With transition-state theory on rev-vdW-DF2//r2SCAN+rVV10, we obtain for the etch step (*NH)SiF2(CH3) + HF(g) → *NH2 + SiF3(CH3)(g) (HF breaking the last Si-N back bond) on α-cristobalite SiO$_2$(101) at a single-silanol coverage of 4.9 groups/nm² (1.63 nm² supercell) (remark: r2SCAN+rVV10 missed its lab check on barriers) a log10(r/s⁻¹) for barrier crossing per vacant site from the gas at 1 Torr and 25 °C of 0.8, a log10(r/s⁻¹) for barrier crossing per vacant site from the gas at 1 Torr and 250 °C of 1.3, a log10(r/s⁻¹) for barrier crossing per vacant site from the gas at 1 Torr and 600 °C of 1.5, a log₁₀[k(25 °C)/s⁻¹] for reaction from the adsorbed complex of 3.9, a log₁₀[k(250 °C)/s⁻¹] for reaction from the adsorbed complex of 7.4 and a log₁₀[k(600 °C)/s⁻¹] for reaction from the adsorbed complex of 9.2.